DFT results

crystal, space group, system, method, result
ZrV3, Fm-3m, on the lattice of TiV3, DFT-r2SCAN, mean NN distance 2.637 angstrom; mean bond length between the Zr site and its 8 nearest neighbours 2.637 angstrom
PbHg₃TeSe₃, "Cm, no. 8", on the lattice of CdHg3TeSe3, DFT-r2SCAN, mean NN distance 2.653 angstrom; mean bond length between the Pb site and its 4 nearest neighbours 3.048 angstrom